Compound; Space group; Case; Theory; Remark; Result
Ga2Al4As3Sb3; Cm; -; PBEsol; -; "shortest Sb nearest-neighbour distance 2.605 Å; maximum first-shell bond length around antimony 2.670 Å"
Ca2FeSbO6; No. 11; -; PBE; not the ground state; "shortest Sb nearest-neighbour distance 1.997 Å; maximum first-shell bond length around antimony 2.039 Å"
KSbSe2; No. 13; -; PBE; -; "shortest Sb nearest-neighbour distance 2.605 Å; maximum first-shell bond length around antimony 2.946 Å"
BiSbSe3; Cc; -; PBE; -; "shortest Sb nearest-neighbour distance 2.673 Å; maximum first-shell bond length around antimony 2.745 Å"
BiSb3SeTe5; Cm; -; PBE+D3(BJ); -; "shortest Sb nearest-neighbour distance 2.818 Å; maximum first-shell bond length around antimony 3.210 Å"
B6AlSb7; No. 8; -; PBE; -; "shortest Sb nearest-neighbour distance 2.291 Å; maximum first-shell bond length around antimony 2.603 Å"
Bi3Sb; Cm; -; PBE; -; "shortest Sb nearest-neighbour distance 3.033 Å; maximum first-shell bond length around antimony 3.037 Å"
In4GaAs2Sb3; No. 8; -; PBEsol; -; "shortest Sb nearest-neighbour distance 2.651 Å; maximum first-shell bond length around antimony 2.836 Å"
ordered Ga0.5Al0.5Sb; No. 8; -; r2SCAN; -; "shortest Sb nearest-neighbour distance 2.786 Å; maximum first-shell bond length around antimony 3.487 Å"
SbPO5; No. 15; -; LDA; -; "shortest Sb nearest-neighbour distance 1.917 Å; maximum first-shell bond length around antimony 2.000 Å"
Sn5SbAs6; No. 8; -; PBE; -; "shortest Sb nearest-neighbour distance 2.690 Å; maximum first-shell bond length around antimony 2.797 Å"
Ga8P3As3Sb2; No. 6; -; r2SCAN; -; "shortest Sb nearest-neighbour distance 2.565 Å; maximum first-shell bond length around antimony 2.620 Å"
AuSn8Sb; No. 21; -; PBEsol; doubtful: the k-mesh, or the interpolation on it, may be too coarse; "shortest Sb nearest-neighbour distance 3.088 Å; maximum first-shell bond length around antimony 3.167 Å"
InGa2AlSb2As2; No. 8; -; PBE; -; "shortest Sb nearest-neighbour distance 2.660 Å; maximum first-shell bond length around antimony 2.830 Å"
ordered Sb2S1.5Te1.5; No. 12; -; LDA; -; "shortest Sb nearest-neighbour distance 2.640 Å; maximum first-shell bond length around antimony 3.086 Å"
As3Ga3N4Sb2; No. 156; under 3 GPa pressure; r2SCAN+rVV10; doubtful; shortest Sb nearest-neighbour distance 2.721 Å